{"compound": "(BaxSr1−x)2SiO4 (x = 0.125)", "space_group": "Pnma", "system": "substitutionally disordered alloy", "method": "DFT-r2SCAN", "remark": "The cell didn't keep the structure that is given, since the atoms of one kind of site moved 0.35 Å together, so its values are those of a distorted form", "enthalpy of formation [eV per atom]": -3.29}
{"compound": "BiAl2S4", "space_group": "P4/nnc", "system": "F_{S} defect, growth conditions most conducive to defect formation", "method": "r²SCAN with HSE06 band edges", "defect formation energy at the valence band maximum (q = +1) [eV]": -0.41, "defect formation energy at the valence band maximum (q = 0) [eV]": 1.93, "defect formation energy at the valence band maximum (q = -1) [eV]": 4.30}